Calculated properties

Q: What does transition-state theory on HSE06-D3(BJ)//r²SCAN+rVV10 give for the reaction [C6H13S]* + MoO2Cl2 → Cl* + [C6H13S]MoO2Cl at a full inhibitor layer of hexanethiol (bound by HexSH + OH* → C6H13S* + H2O; 4.5 per nm²), less one molecule per cell, on a-Al2O3 (7.2 OH/nm²) (10 Pa gas pressure, 1.11 nm² cell) (remark: not checked against measurements; from a constrained structure, not a true saddle; one patch of a glass that a learned potential made; the products lie above the transition state; the separated products may be too high; the slab has a lower form; the top may be a constrained point on the way into the layer; with estimated vibrations)?
A: The log10 of the net rate per site in s⁻¹ at 250 °C, ignoring competing reactions is -2.0, the log10 of the net rate per site in s⁻¹ at 400 °C, ignoring competing reactions is -1.6 and the log10 of the net rate per site in s⁻¹ at 550 °C, ignoring competing reactions is -1.3.

Q: What does DD-PBE0 on HSE06 geometries give for a silicon vacancy defect adjacent to the hydrogen interstitial (Vac_Si–H_i) in disilicon dinitride oxide (Cmc21, #36) (charge -2, spin 1/2, about C1 symmetry, nucleus: N with 2 Si at 1.69 to 1.70 Å, with the most spin)?
A: The isotropic hyperfine parameter A_iso of ¹⁴N is 41.5 MHz, the ¹⁴N anisotropic hyperfine constant b (A∥ = a + 2b) is 37.9 MHz, the ¹⁴N nuclear quadrupole coupling constant is 5.31 MHz and the spin-up minus spin-down electron count in the atom's Voronoi cell is 0.812 electrons.

Q: What does ωB97M-V/SMD//B3LYP-D4 give for the rupture of the Si–N linkage of Si(NHSiH3)(NH2)2–NHSiH3 (a molecular model of silicon nitride) on reaction with the F⁻ ion in water (extra explicit waters: 3, etchant: 1 M, mechanism: associative) (remark: this method missed its lab check; ωB97M-V's Si-N barriers are far below those from measured etch rates)?
A: The in vacuo electronic energy contribution to the free energy of activation at 25 °C is -16.4 kJ mol⁻¹, the continuum solvation term of the activation Gibbs energy ΔG‡ at 25 °C is 25.7 kJ mol⁻¹, the ΔZPE‡ at 25 °C is 9.6 kJ mol⁻¹, the ΔH_therm contribution to ΔG‡(25 °C) is -4.3 kJ mol⁻¹ and the entropic barrier −TΔS‡ at 25 °C is 65.4 kJ mol⁻¹.

Task: estimate the PBE0-D3(BJ)//ωB97X-D3(BJ) result for the gas-phase dissociative electron attachment e⁻ + CHF2I → CHF2 + I⁻ (remark: not checked against measurements).
Answer: 0 K thermochemical threshold energy -0.77 eV

Task: estimate the r²SCAN+rVV10 result for a freestanding (0001)-oriented film of wurtzite AlN (P63mc, 6 cation layers thick) (cell: 2×2, cell area: 33 Å², adsorbates per cell: 4 × (F⁻ on positive face + H⁺ on negative face)) (remark: not checked against measurements).
Answer: ⟨dM–F⟩ for μ_2-F at the positive polar surface 1.95 Å, average Bader charge of 2-fold coordinated F on the positive polar surface -0.90 e, ⟨dM–F⟩ for μ_3-F at the positive polar surface 2.08 Å, average Bader charge of 3-fold coordinated F on the positive polar surface -0.91 e, ⟨dM–N⟩ for μ_4-N at the positive polar surface 1.93 Å and average Bader charge of 4-fold coordinated N on the positive polar surface -2.26 e

Task: estimate the r2SCAN result for an In atom (neighbours O at 2.07, 2.07, 2.12, 2.18 and 2.34 Å; nearest metal In at 3.08 Å; 3.35 Å from the defect) at interstitial H (charge +1; as a hydroxyl; nearest metals Ga at 2.3 Å, In at 2.6 Å, In at 2.8 Å, In at 3.0 Å and In at 3.0 Å) in a-In-Ga-O (cation ratio In:Ga = 3:1) (remark: such values missed their lab check, which had only other elements; a learned potential made the glass).
Answer: ¹¹⁵In NMR quadrupolar coupling parameter C_Q -177 MHz and asymmetry parameter of the nuclear quadrupole interaction 0.53

Q: What does HSE06 + Boltzmann transport with a constant mean free path give for Rb3Cu8Se6 (C2/m, #12) (crystal structure from r²SCAN, cell edges b, c, a in order of increasing length) (remark: not checked against measurements)?
A: The transverse orbital magnetoresistance ratio averaged over three axes for field times mean free path of 100 T nm is 2.5 %, the transverse orbital magnetoresistance ratio averaged over three axes for field times mean free path of 1000 T nm is 64 %, the orbital magnetoresistance with field parallel to current (average of three axes, B times mean free path = 100 T nm) is 2.2 % and the orbital magnetoresistance with field parallel to current (average of three axes, B times mean free path = 1000 T nm) is 45 %.

Q: What does scalar-relativistic r²SCAN give for an isolated neutral Rb–Mo atom pair (spin-polarized (unrestricted), lowest state found)?
A: The ⟨S²⟩ at 0.3 Å is 0.75, the ⟨S²⟩ at 0.4 Å is 0.75, the ⟨S²⟩ at 0.45 Å is 0.76, the ⟨S²⟩ at 0.5 Å is 0.76, the ⟨S²⟩ at 0.6 Å is 0.76 and the ⟨S²⟩ at 0.7 Å is 0.76.

Task: estimate the ωB97M-V/SMD//B3LYP-D4 result for the aqueous cleavage of the Si-O bond of Si(C2H5)(OH)2-OSiH3 (a cluster model of a low-k film or a silane's monolayer) by water (helped by H3PO4) (microsolvated by 3 extra waters, 1 mol/L etchant, associative route, not the most favorable path found) (remark: this method missed its lab check).
Answer: Gibbs free energy of activation ΔG‡ at 25 °C for the greatest climb from the reactants or any previously reached minimum 101.5 kJ mol⁻¹

Q: What does r²SCAN-D4//ωB97X-D3(BJ) give for the gas-phase dissociation NsBu2 → CH3CH2CH(CH3)N + CH3CHCH2CH3 (parent molecule: di-sec-butylaminyl radical) (remark: not checked against measurements)?
A: The bond dissociation energy (BDE) at 0 K is 2.92 eV.

Q: What does harmonic transition-state theory on optB88-vdW//rev-vdW-DF2 give for the reaction Si(CH3)(N(C(CH3)(NCH3))(CH3))* → SiN(C(CH3)(NCH3))(CH3)* + CH3* on Ru(0001) (remark: the same calculation in rev-vdW-DF2 missed its lab check on barriers)?
A: The log10 kf(200 °C) in s⁻¹ is -0.6, the log10 kf(300 °C) in s⁻¹ is 1.8, the log10 kf(400 °C) in s⁻¹ is 3.4 and the log10 of the reverse rate coefficient in s⁻¹ per surface site at 300 °C, for unit coverages of the reacting species is 5.3.

Q: What does HSE06-D3//r²SCAN+rVV10 give for Hf(OMe)4 adsorbed on dried amorphous SiO2, with strained, exposed Si and 1.4 free OH per nm² (coverage 0.69 per nm², reacted: split into HfC3H9O3 (on O and Si) and CH3O (on Si), 1 Hf-O bond opened) (remark: the same calculation in r2SCAN+rVV10 missed its lab check; one small patch, and a learned potential made the glass; counts from the monomer, though the vapour can be largely dimers; the surface is metastable, as it has a lower form; other products may be lower)?
A: The reaction energy for chemisorption from the gas, with reaction at the surface (negative = exothermic) is -5.50 eV.

Q: What does r²SCAN+rVV10 give for the reaction O-H* + Ru(EtCp)2 → O-Ru(EtCp)* + EtCpH (Ru(EtCp)2 = bis(ethylcyclopentadienyl)ruthenium) at a full inhibitor layer of trimethoxy(propyl)silane (bound by Si(nPr)(OMe)3 + H* → SiC5H13O2* + CH4O; 1.6 per nm²), less one molecule per cell, on a-Ta2O5 (4.7 OH/nm²) (1.27 nm² periodic slab model) (remark: not checked against measurements; from a constrained structure, not a true saddle; one patch of a glass that a learned potential made; the slab has a lower form)?
A: The saddle-point energy relative to the isolated reactants is -0.20 eV, the activation barrier from the adsorbed state is 0.97 eV and the shift of the transition-state energy by the inhibitor, inhibited less uninhibited surface, each at its best site is -0.33 eV.

Q: What does PBE0-D3(BJ)//ωB97X-D3(BJ) give for the gas-phase ion-pair formation e⁻ + ZrCp2Me → ZrCp2⁺ + CH3⁻ + e⁻ (remark: not checked against measurements)?
A: The 0 K thermochemical threshold energy is 8.10 eV.

Task: estimate the ωB97M-V without VV10//ωB97X-D3(BJ) result for gaseous WO(NH2) (name: amidooxotungsten).
Answer: permanent electric dipole moment 3.93 D

Task: estimate the scalar-relativistic r²SCAN result for an isolated neutral B–Ba atom pair (energies in the center-of-mass system, collision at zero impact parameter, lowest state found) (remark: not checked against measurements).
Answer: distance of closest approach at 1 eV 1.778 Å, distance of closest approach at 3 eV 1.647 Å, distance of closest approach at 10 eV 1.419 Å, distance of closest approach at 30 eV 1.172 Å, distance of closest approach at 100 eV 0.884 Å and distance of closest approach at 300 eV 0.634 Å